Computed values

## Zr2ZnN in R-3m
PET-OMat-S (machine-learned potential) results
remark: without LO-TO splitting
maximum zone-center phonon frequency (no LO-TO splitting): 506 cm^-1